Computed values

At the PBEsol on r2SCAN+rVV10 geometries level, a shorted capacitor of wurtzite Al0.67Sc0.33N (0001) between Mo(110) electrodes (8 cation planes thick, ordered alloy with zigzag chains of the rarer cation, bcc Mo strained to fit the film, abrupt single-domain model, with 1 N removed and 1 O added for each outermost cation at its top interface, polarized toward the top interface) (remark: not checked against measurements; includes any change in the interface's reconstruction) shows an interface N replacement energy vs. the stoichiometric interface and N2 and O2 at 0 K (uncorrected) of -2.69 eV per N replaced.